Relaxed structures from a DFT study of cleavage through a sheet of Ir on Cu sites in the (100) plane of Cu (Fm-3m); 3.92 Ir per nm² or 1 per 4 primitive cells of the plane, neutral cell, cut between atomic planes 1.79 Å apart

They can include metastable forms, forms that only their symmetry keeps from distorting, and reference structures, such as a clean host or a free molecule. Many lattices were held, and may come from another functional. Learned potentials proposed many of the starting structures, and made any amorphous part.

A slab (31 Cu and 1 Ir atoms), relaxed in r2SCAN with the first 8 atoms held:
32
Lattice="5.0534 0 0 0 5.0534 0 0 0 25" pbc="T T F"
Cu 0 0 11.61
Cu 2.527 0 11.61
Cu 0 2.527 11.61
Cu 2.527 2.527 11.61
Cu 1.263 1.263 13.397
Cu 3.79 1.263 13.397
Cu 1.263 3.79 13.397
Cu 3.79 3.79 13.397
Cu 1.263 1.263 6.288
Cu 3.79 1.263 6.288
Cu 1.263 3.79 6.288
Cu 3.79 3.79 6.288
Cu 0 0 8.022
Cu 2.527 0 8.022
Cu 0 2.527 8.022
Cu 2.527 2.527 8.021
Cu 1.263 1.264 9.82
Cu 3.79 1.264 9.82
Cu 1.263 3.79 9.82
Cu 3.79 3.79 9.82
Cu 0 0.001 15.181
Cu 2.527 0.001 15.183
Cu 0 2.526 15.183
Cu 2.527 2.525 15.193
Cu 1.271 1.27 16.987
Cu 3.782 1.27 16.987
Cu 1.272 3.782 16.979
Cu 3.781 3.782 16.979
Cu 2.527 0.031 18.783
Cu 0 2.505 18.779
Cu 2.527 2.558 18.765
Ir 0 5.031 18.765

A periodic cell of the crystal with a sheet of the guest (Cu31Ir), relaxed in r2SCAN with its height free:
{"group": "P4/mmm", "cell": {"a": 5.053, "c": 14.428}, "sites": [["Cu", "1a", 0, 0, 0], ["Cu", "1c", 0.5, 0.5, 0], ["Cu", "1d", 0.5, 0.5, 0.5], ["Cu", "2e", 0, 0.5, 0.5], ["Cu", "2f", 0, 0.5, 0], ["Cu", "2g", 0, 0, 0.2481], ["Cu", "2h", 0.5, 0.5, 0.2482], ["Cu", "4i", 0, 0.5, 0.2481], ["Cu", "8r", 0.25, 0.25, 0.1241], ["Cu", "8r", 0.2519, 0.2519, 0.3724], ["Ir", "1b", 0, 0, 0.5]]}
